{"compound": "TaCo2Ir", "space_group": "I-4m2, tetragonal", "method": "r2SCAN meta-GGA", "formation energy [eV/atom]": -0.27}
{"compound": "LiEuGe2", "space_group": "Pnma, orthorhombic", "method": "r2SCAN meta-GGA", "formation energy [eV/atom]": -0.66}
{"compound": "Hf3TiN", "space_group": "Pm-3m, cubic", "method": "r2SCAN meta-GGA", "formation energy [eV/atom]": -0.77}
{"compound": "Rb2ZrTiS5", "space_group": "Cmc21, orthorhombic", "method": "r2SCAN+rVV10", "formation energy [eV/atom]": -1.62}
{"compound": "C6H7NO3S", "space_group": "Pca21, orthorhombic", "method": "r2SCAN+rVV10", "formation energy [eV/atom]": -0.40}
{"compound": "Tl2SrPu3O12", "space_group": "P-1, triclinic", "method": "r2SCAN+U", "formation energy [eV/atom]": -2.27}
{"compound": "La3PuS4", "space_group": "C2/m, monoclinic", "method": "r2SCAN meta-GGA", "formation energy [eV/atom]": -2.37}
{"compound": "Rb2UCl4F2", "space_group": "C2/m, monoclinic", "method": "r2SCAN+U", "formation energy [eV/atom]": -2.72}